Calculations on the reaction Si-C + NH3 → Si-NH2 + H-C of one molecule with one Si-C bond in amorphous Si-O-C network in which 9% of the atoms are C and none are H (model stoichiometry Si42C10O64) (at one 1.89 Å bond picked as typical, with the attacked Si bonded to 2 O and 2 C, and the leaving C to 4 Si at angles of 84°, 103° and 112° to the bond, in the product) with r²SCAN+rVV10 (remark: the glass is a bond-switching model; other bonds change too) yield a distance from the attacked Si to the leaving C of 2.98 Å, a distance from the attacked Si to the molecule's N of 1.75 Å, a distance from the molecule's N to the transferred H of 3.52 Å and a distance from the leaving C to the transferred H of 1.11 Å.

With r²SCAN+rVV10, we obtain for the reaction Si-C + CH3OH → Si-OCH3 + H-C of one molecule with one Si-C bond in hydrogenated amorphous SiCN with 39 atomic percent hydrogen (simulated as Si36N22C28H54) (molecule in place before attack on Si with 1 N and 3 C ligands, at one bond of length 1.96 Å selected for a low TS, leaving C attached to 1 H and 3 Si at 102°, 111° and 121° relative to the bond) (remark: the glass is a bond-switching model) a distance from the attacked Si to the leaving C of 1.96 Å, a distance from the attacked Si to the molecule's O of 3.39 Å, a distance from the molecule's O to the transferred H of 0.97 Å and a distance from the leaving C to the transferred H of 3.83 Å.

Calculations on the reaction Si-CH3 + H2S → Si-SH + CH4 of one molecule with one Si-CH3 bond in carbon-doped oxide (SiCOH) with two CH3 for every three Si (amorphous Si27C18O45H54 model) (for a single bond of 1.84 Å chosen as representative, the attacked Si having 3 O and 1 C nearest neighbours and the leaving C having 3 H and 1 Si at 111°, 111° and 111° to the bond, molecule adjacent prior to reaction) with r²SCAN+rVV10 (remark: the glass is a bond-switching model) yield a distance from the attacked Si to the leaving C of 1.83 Å, a distance from the attacked Si to the molecule's S of 4.96 Å, a distance from the molecule's S to the transferred H of 1.34 Å and a distance from the leaving C to the transferred H of 4.51 Å.